DFT results

[PBEsol] cubic Zr3SiO8 in P-43m, uniaxial [110] strain of +2.4%: strain energy = 4.290 meV atom⁻¹, uniaxial stress (+ tensile, − compressive) = 5.606 GPa
[PET-OMat-S (machine-learned potential)] BN, sheet, -1% biaxial strain in its plane: strain energy = 6.166 meV atom⁻¹, average in-plane stress (tensile positive) = -3.704 N/m
[PBE] alpha-quartz SiO2, -2% (0001) biaxial strain: strain energy = 3.346 meV atom⁻¹, average of the two in-plane principal stresses (tension taken as positive) = -1.687 GPa
[PET-MAD-S 1.6 (machine-learned potential)] rutile GeO2, sheared by +4.5% between the [100] and [001] axes: strain energy = 9.130 meV atom⁻¹, shear stress σs = 6.957 GPa
[PET-MAD-S 1.6 (machine-learned potential)] 27R-SiC in R3m, +1% (0001) biaxial strain: strain energy = 3.466 meV atom⁻¹, average of the two in-plane principal stresses (tension taken as positive) = 5.301 GPa
[PBEsol] silver bismuth chloride AgBiCl4, sheet, +4% uniaxial strain along the shortest lattice vector: strain energy = 5.144 meV atom⁻¹, in-plane uniaxial stress (+ tensile, − compressive) = 0.919 N/m
[PBE] FeSi-type RuSi, uniaxial [001] strain of -0.75%: strain energy = 0.456 meV atom⁻¹, uniaxial stress (+ tensile, − compressive) = -1.349 GPa
[MACE-MPA-0 (machine-learned potential)] Pb4GeSeTe4 in R3m, +0.8% biaxial strain in the (0001) plane: strain energy = 0.685 meV atom⁻¹, average of the two in-plane principal stresses (tension taken as positive) = 0.412 GPa
[MEAM (force field)] Fe in I4/mmm, -1.5% biaxial strain in the (001) plane: strain energy = 7.440 meV atom⁻¹, average of the two in-plane principal stresses (tension taken as positive) = -5.623 GPa
[PBE] zinc-blende HgSe in F-43m, -2.4% biaxial strain in the (111) plane: strain energy = 8.454 meV atom⁻¹, average of the two in-plane principal stresses (tension taken as positive) = -1.854 GPa
[r2SCAN] monoclinic ordered Hf0.25Ti0.75O2 in P2, +3% biaxial strain in (001), no Poisson relaxation (remark: doubtful): strain energy = 26.55 meV atom⁻¹
[PBE] rhombohedral HgZnSTe in R3m, +1.5% axial strain along [11-20] at fixed cross-section: strain energy = 0.916 meV atom⁻¹, uniaxial stress (+ tensile, − compressive) = 0.814 GPa
[PBEsol] wolframite-type MgWO4 in P2/c, -2% biaxial strain in the (010) plane: strain energy = 7.933 meV atom⁻¹, average of the two in-plane principal stresses (tension taken as positive) = -5.613 GPa
[PBEsol0] hexagonal WSTe in P-6m2, uniaxial [11-20] strain of +2.4% (remark: doubtful: it includes the strain energy of another functional's geometry): strain energy = 9.492 meV atom⁻¹
[PBE] orthorhombic potassium lanthanum titanium oxide KLaTi2O6 in Amm2, uniaxial [001] strain of -2%: strain energy = 2.895 meV atom⁻¹, uniaxial stress (+ tensile, − compressive) = -3.629 GPa
[PBE] tetragonal intermetallic SnBi in I-4m2, +3.6% (100) biaxial strain (remark: doubtful): strain energy = 5.346 meV atom⁻¹
[SevenNet-l3i5 (machine-learned potential)] rhombohedral intermetallic NiAl6 in R-3m, -1.2% (0001) biaxial strain: strain energy = 1.709 meV atom⁻¹, average of the two in-plane principal stresses (tension taken as positive) = -1.594 GPa
[SevenNet-l3i5 (machine-learned potential)] monoclinic intermetallic Mn3Ga in P2_1/m, +1% biaxial strain in (010), no Poisson relaxation (remark: doubtful): strain energy = 2.110 meV atom⁻¹, average of the two in-plane principal stresses (tension taken as positive) = 2.685 GPa
[MACE-MPA-0 (machine-learned potential)] spinel Co2SiO4, uniaxial [001] strain of +1%: strain energy = 0.486 meV atom⁻¹, uniaxial stress (+ tensile, − compressive) = 1.546 GPa
[PBE] InGa3N4 in Cm, +3% biaxial strain in the (100) plane: strain energy = 22.57 meV atom⁻¹, average of the two in-plane principal stresses (tension taken as positive) = 8.835 GPa
[PBEsol] tin platinum selenide SnPtSe4, sheet, biaxial in-plane strain ε = +1.2%: strain energy = 2.881 meV atom⁻¹, average in-plane stress (tensile positive) = 1.002 N/m
[GFN1-xTB (tight binding)] anatase (TiO2), +1.5% biaxial strain in (001), no Poisson relaxation: strain energy = 4.936 meV atom⁻¹, average of the two in-plane principal stresses (tension taken as positive) = 4.938 GPa
[MACE-MPA-0 (machine-learned potential)] Na5InGe2 in P21/m, +0.8% uniaxial strain along [100]: strain energy = 0.128 meV atom⁻¹, uniaxial stress (+ tensile, − compressive) = 0.179 GPa
[PBEsol] A-type La2O3, uniaxial [1-100] strain of +0.75%: strain energy = 0.233 meV atom⁻¹, uniaxial stress (+ tensile, − compressive) = 0.685 GPa
[MEAM (force field)] orthorhombic intermetallic MnFe2CoNi8 in Pmm2, uniaxial [010] strain of +2.4%: strain energy = 3.412 meV atom⁻¹, uniaxial stress (+ tensile, − compressive) = 4.073 GPa
[PBE] Al2NP in P3m1, +2% biaxial strain in the (11-20) plane, other dimensions held: strain energy = 9.580 meV atom⁻¹, average of the two in-plane principal stresses (tension taken as positive) = 4.945 GPa
[r²SCAN+D3(BJ)] Sn5ZnO6 in Pmm2, -1% uniaxial strain along [010]: strain energy = 0.172 meV atom⁻¹, uniaxial stress (+ tensile, − compressive) = -0.280 GPa
[PBE] orthorhombic silver copper mercury iodide AgCuHgI4 in P222, -1% (001) biaxial strain: strain energy = 0.622 meV atom⁻¹, average of the two in-plane principal stresses (tension taken as positive) = -0.236 GPa
[CHGNet 0.3.0 (machine-learned potential)] orthorhombic intermetallic HfWCo in Fmmm, -1.5% (100) biaxial strain: strain energy = 4.794 meV atom⁻¹, average of the two in-plane principal stresses (tension taken as positive) = -2.953 GPa
[PET-OMAD-S (machine-learned potential)] monoclinic intermetallic Zr2NiZnAl2 in C2/m, -1% (001) biaxial strain: strain energy = 2.266 meV atom⁻¹, average of the two in-plane principal stresses (tension taken as positive) = -2.167 GPa
[LDA] wurtzite GaN in P6_3mc, uniaxial [1-100] strain of +2%: strain energy = 3.945 meV atom⁻¹, uniaxial stress (+ tensile, − compressive) = 5.829 GPa
[GFN1-xTB (tight binding)] Pd in Fm-3m, -3% biaxial strain in the (001) plane: strain energy = 0.694 meV atom⁻¹, average of the two in-plane principal stresses (tension taken as positive) = -1.565 GPa